Simulation summary

Task: estimate the r2SCAN ΔSCF on r2SCAN+rVV10 geometries result for a C atom (in C8H19N2Ta; bonded to N and 3 C) of the adsorbed product of the step O-H* + O-Ta(NtBu)(NEt2)2* → (O)2Ta(NtBu)(NEt2)* + HNEt2 (earlier: Ta(NtBu)(NEt2)3 binds at O-H and loses NEt2 as HNEt2) on amorphous InGaZnO4 with 6.9 OH per nm² (coverage 0.86 per nm²) (remark: its lab check passed, but had no case like this; one small patch, and a learned potential made the glass; the surface is metastable, as it has a lower form; the product may have lower forms).
Answer: C 1s BE (vs. E_vac of the adsorbate-free surface, one-point calibration to experiment) 290.05 eV

Q: What does r2SCAN ΔSCF on HSE06 geometries give for an O atom (bonded to 2 Si at 1.60 to 1.76 Å with an angle of 116°; 2.9 Å from the defect's centre; 0.4 Å into the amorphous SiO2 from the interface at the C face (000-1) of 4H-SiC) at a Si vacancy (charge -1; spin moment 1 μB; 1.4 Å into the 4H-SiC from the interface at the C face (000-1) of 4H-SiC) in a stack of 4H-SiC slab with SiO2-covered polar surfaces (remark: atoms' shifts narrowly missed their lab check; one small model of the interface; the mean of any spin-split line; atoms move off their sites)?
A: The O 1s binding energy shift relative to the average inside the defect-free amorphous SiO2 is -2.27 eV.

Task: estimate the harmonic transition-state theory on RPBE//rev-vdW-DF2 result for TiCl4* + SiI3* → TiCl3* + SiClI3* on Ti5Si3(0001) (Si/Ti termination) (remark: the program warned about an electronic state; close to its periodic image, so may depend on the cell's size; a much lower path may exist; the path's real top is probably higher; only an estimate, as no saddle converged).
Answer: log10 of the forward rate constant in site⁻¹ s⁻¹ at 200 °C and unit coverages -12.8, log10 of the forward rate constant in site⁻¹ s⁻¹ at 300 °C and unit coverages -8.3 and log10 of the forward rate constant in site⁻¹ s⁻¹ at 400 °C and unit coverages -5.2

Q: What does r²SCAN give for an O atom (neighbours Ga at 1.78 Å (which has 3 O), Zn at 1.94 Å (4 O), Zn at 2.05 Å (4 O); 2.56 Å from the defect) at an O vacancy (charge +2; the missing O was bonded to 1 Ga and 2 Zn; nearest metals Zn at 2.1 Å, Zn at 2.1 Å, Ga at 2.5 Å, Zn at 2.9 Å and Zn at 3.3 Å) in amorphous Ga-Zn mixed oxide with a molar Ga-to-Zn ratio of 1:2 (remark: not checked against measurements; a learned potential made the glass; includes a lasting rearrangement of the glass; without the cell's charged background, about 0.2 eV higher per unit of positive charge; with the core hole its sign may differ)?
A: The initial-state O 1s core-level shift (CLS) from the mean O binding energy in the defect-free film is 0.71 eV and the ΔEB(O 1s, initial state) with respect to the same site in the defect-free cell is 1.39 eV.